{"formula": "beta-Ga2O3", "case": "interstitial carbon, charge +4", "xc": "hybrid DFT (HSE06)", "distance from C to O (the nearest O) [Å]": 1.25, "distance from C to O (the 2nd to 3rd nearest O) [Å]": 1.31}